Calculated properties

Formula & System & Theory & Remark & Ionisation energy [eV] \\
\hline
GaTe & sheet, +6% biaxial strain in its plane & PBE+D4 & - & 5.2 \\
CdZnI4 & sheet & LDA+U & - & 6.2 \\
Bi1 S3 Sb1 & atomically thin sheet & HSE06@PBE & - & 6.3 \\
In1 Sb1 Te3 & atomically thin sheet, on the lattice of BiSbTe3 & DFT-PBE & doubtful & 5.0 \\
gallium(II) sulfide (GaS) & atomically thin sheet, +1.2% biaxial strain in its plane & HSE06@PBE & - & 6.7 \\
indium monotelluride (InTe) & atomically thin sheet & DFT (LDA) & - & 5.7 \\
I1 P1 Zr1 & atomically thin sheet, +1% biaxial strain in its plane & DFT-PBEsol & doubtful & 6.5 \\
SnGeSeTe & sheet, +0.8% uniaxial strain along a shortest lattice vector & rSCAN & doubtful & 4.0 \\
tungsten disulfide (WS$_2$) & atomically thin sheet, +4.5% uniaxial strain along a shortest lattice vector & WC & - & 5.7 \\
Ge2SeTe & sheet, +1% uniaxial strain in its plane, at right angles to a shortest lattice vector & DFT (LDA) & - & 4.5 \\
lead(II) oxide (PbO) & atomically thin sheet, +1.5% biaxial strain in its plane & PBE0 & - & 5.4 \\
Ca1 Cd1 Cl4 & atomically thin sheet & PW91 & - & 8.1 \\